Calculated properties

formula; case; theory; remark; only stable charge state within the gap of amorphous InGa3Zn2O8 [e]
near-interfacial V_O defect with one H atom added, a-HfO2 on a-InGa3Zn2O8; 0.2 Å into the amorphous HfO2 from interface 1; HSE06; "one site in one model; shallow levels aren't counted; the passivant doesn't stay bonded at the defect; its depth differs with its charge"; 3
a-Al2O3/a-InGa3Zn2O8 interface with a nearby oxygen vacancy; 1.2 Å into the amorphous Al2O3 from interface 2, at a site bonded to 3 Al; r2SCAN; "one site in one model; shallow levels aren't counted; a nearby site is lower; a lower state of another sort isn't counted; a lower structure may be missing"; 2